compound, symmetry, system, measured, functional, result
La2B4O9, P-1, -, -, DFT-r2SCAN, E_form -3.10 eV per atom
SrNiAl4, Pmma, -, -, DFT-r2SCAN, elastic stiffness C11 151 GPa; elastic stiffness C12 42.7 GPa; elastic stiffness C13 17.1 GPa; elastic stiffness C22 157 GPa; elastic stiffness C23 41.6 GPa; elastic stiffness C33 68.4 GPa
HfMnGe, P4/nmm, -, -, r2SCAN+SOC, magnetocrystalline anisotropy energy per unit volume 2.16 MJ/m³; magneto-crystalline anisotropy energy E_MCA 0.68 meV per magnetic atom; anisotropy field B_a 7.2 T; hardness parameter κ 2.18; BH_max limit 114 kJ/m³; spin-only magnetisation 0.76 T
C16H18Cl2N4, P-1, -, -, r2SCAN+rVV10, 3p orbital population per Cl atom (occupied states) 5.1; VBM-referenced center of mass of the occupied Cl 3p partial DOS -3.33 eV
BaPdAs, I4_1md, -, -, r2SCAN+rVV10, E_form -1.06 eV per atom
C17H15N3, P-1, -, -, r2SCAN+rVV10, average Bader charge of C 0.20 e; average Bader charge of H 0.03 e; average Bader charge of N -1.29 e
CaPb2UO6, P2_1/c, -, -, DFT-r2SCAN, elastic stiffness C11 124 GPa; elastic stiffness C12 40.3 GPa; elastic stiffness C13 34.7 GPa; elastic stiffness C22 93.6 GPa; elastic stiffness C23 30.5 GPa; elastic stiffness C33 77.4 GPa
La2FeCoGe4, Amm2, -, -, DFT-r2SCAN, net magnetic moment μ 0.00 μB per atom
K4Pa3NpN8, R-3m, -, -, DFT-r2SCAN, net magnetic moment μ 0.12 μB per atom
Sc2RhAl3, R-3m, -, -, DFT-r2SCAN, V_zz(Sc) 0.74 ×10²¹ V/m²; electric field gradient asymmetry η at the scandium nucleus 0.00; size of the Sc NMR quadrupolar coupling C_Q 3.93 MHz; frequency of the uppermost Sc NQR line 0.842 MHz; V_zz(Rh) 1.96 ×10²¹ V/m²; electric field gradient asymmetry η at the rhodium nucleus 0.00
La6SnSb, P4/mmm, 121Sb Mössbauer spectroscopy, -, DFT-r2SCAN, Sb isomer shift relative to InSb 1.55 mm/s; Sb quadrupole coupling constant 0.32 mm/s; V_zz(Sb) -0.74 ×10²¹ V/m²; electric field gradient asymmetry η at the antimony nucleus 0.00
K3AsF6, P2_1/c, -, -, r2SCAN+SOC, VB spin splitting 0.00 meV; linear spin-splitting coefficient for holes 0.00 eV Å; spin-splitting energy ΔE (CB) 0.00 meV; coefficient α of the linear-in-k spin splitting in the conduction band 0.00 eV Å
Pd3Cu13, Amm2, -, -, DFT-r2SCAN, mean atomic volume 12.2 A^3/atom
Ag7Al3, Pmm2, -, -, DFT-r2SCAN, "plasma energy ħω_p 5.93 eV; Fermi-surface rms average of v_F 8.96 ×10⁵ m/s; ρ·λ 13.5 ×10⁻¹⁶ Ω m²; min. plasma freq. 4.83 eV; ω_p,max 6.94 eV; ρ × λ (best axis) 10.8 ×10⁻¹⁶ Ω m²"
Ca12MgCu5, Immm, -, -, DFT-r2SCAN, Ca 3d partial density of states at the Fermi level per eV per Ca atom 0.69; Cu 3d partial density of states at the Fermi level per eV per Cu atom 0.048
Cs3SrMn2Br9, P-3m1, -, -, r2SCAN+U+rVV10, m_e* (DOS) 0.41 mₑ; conduction band effective density of states N_c at 300 K 6.5e+18 cm⁻³; energy of the next same-spin conduction band above the lowest conduction band 0.14 eV; hole effective mass 3.5 mₑ; hole DOS effective mass 7.0 mₑ; N_V (300 K) 4.7e+20 cm⁻³
BaGeReO6, P312, -, -, DFT-r2SCAN, Re-site μ_spin magnitude (incl. SOC) 0.40 μB
GdMgAg2, Fm-3m, -, -, DFT-r2SCAN, average Bader charge of Gd 1.47 e; average Bader charge of Mg 1.45 e; average Bader charge of Ag -1.46 e
Ca3Ga2Ge2, Immm, -, -, DFT-r2SCAN, E_form -0.71 eV per atom
HfZnPN, R-3m, -, -, DFT-r2SCAN, elastic shear modulus 62.3 GPa; Young's modulus 162 GPa; Poisson's ratio 0.30; crystal density 8.07 g cm⁻³; bulk modulus 133 GPa; universal anisotropy index A^U 0.71
CaCdPH, P6_3mc, -, -, DFT-r2SCAN, electron effective mass m* 0.49 mₑ
Sc4Zr5, I4/mmm, -, -, DFT-r2SCAN, spectral width of the indefinite-permittivity range 0.00 eV; average interband contribution to Im(ε) in the 800–2500 nm range 43
La2ZrN2Se2, I4/mmm, -, -, DFT-r2SCAN, mean atomic volume 20.4 A^3/atom
NbV4Ni4P4, I4/m, -, -, DFT-r2SCAN, elastic shear modulus 111 GPa; Young's modulus 284 GPa; Poisson's ratio 0.28; crystal density 6.94 g cm⁻³; bulk modulus 211 GPa; universal anisotropy index A^U 0.04
Rb2LiPuBr5, Cmc2_1, -, -, r2SCAN+U, mean atomic volume 34.7 A^3/atom
lead zirconium oxide, Pbam, -, bulk modulus = 154 GPa (orthorhombic perovskite), DFT-r2SCAN, bulk modulus B 125 GPa
Zr6CoSn2, P-62m, 119Sn Mössbauer spectroscopy, -, DFT-r2SCAN, Sn Mössbauer isomer shift with respect to CaSnO3 or SnO2 1.73 mm/s; quadrupolar splitting for Sn -1.35 mm/s; V_zz(Sn) 16.2 ×10²¹ V/m²; electric field gradient asymmetry η at the tin nucleus 0.00
AgCo2GaF8, C2/m, -, -, r2SCAN+U, paramagnetic Curie temperature θ_p -21 K
Sr(BF4)2, C2/m, -, -, r2SCAN shifted to the HSE06 gap, long-wavelength refractive index 1.39; electronic part of the relative permittivity (ε_el) 1.93; n at 589 nm 1.39; optical birefringence (λ → ∞) 0.013; birefringence (λ = 589 nm) 0.013; Abbe number V_d 150
K2NiRh2Se6, C2/m, -, -, r2SCAN+SOC, VB spin splitting 0.00 meV; linear spin-splitting coefficient for holes 0.00 eV Å; spin-splitting energy ΔE (CB) 0.00 meV; coefficient α of the linear-in-k spin splitting in the conduction band 0.00 eV Å
KNaAmNbO5, P4/nmm, -, -, DFT-HSE06, calculated electronic band gap 3.65 eV
Cu5Ga2Al, I4/mmm, -, -, DFT-r2SCAN, spectral width of the indefinite-permittivity range 0.00 eV; average interband contribution to Im(ε) in the 800–2500 nm range 21